TiCl₄ on wurtzite ZnO(0001) fluorinated with 5.6 nm⁻² bridging F (non-dissociative adsorption, θ = 0.92 nm⁻²) was studied in r2SCAN+rVV10 (remark: partly dissociated, with a bond stretched by over 18%; the slab has an unscreened polarization field; a bond of the surface opens), where its minimum Cl-Zn distance between adsorbate Cl and surface Zn equals 2.43 Å, its minimum Ti-O distance between adsorbate Ti and surface O equals 1.73 Å and its largest Δd(Ti-Cl) on adsorption equals 0.429 Å.
Cl₂/a-InGaZnO₄, clean amorphous surface (non-dissociative adsorption, θ = 0.86 nm⁻²) was studied in r2SCAN+rVV10 (remark: partly dissociated, with a bond stretched by over 18%; one small patch, and a learned potential made the glass; at best metastable, as a reacted form is lower in r2SCAN+rVV10), where its minimum Cl-Zn distance between adsorbate Cl and surface Zn equals 2.40 Å, its minimum Cl-O distance between adsorbate Cl and surface O equals 1.96 Å and its largest Δd(Cl-Cl) on adsorption equals 0.378 Å.